With rev-vdW-DF2, we obtain for the reaction SiCl(CH3)3* → SiCl(CH3)2* + CH3* on Ru(0001) (remark: this method missed its lab check; only an estimate, as no saddle converged; further bonds break past the saddle) an activation barrier from the adsorbed reactant of 0.90 eV and an energy of the transition state relative to the gas-phase reactant of 0.19 eV.
Calculations on the reaction BH2OH* → BHOH* + H* on Mo(110) with RPBE//rev-vdW-DF2 yield an activation barrier from the adsorbed reactant of 0.16 eV and an energy of the transition state relative to the gas-phase reactant of -1.31 eV.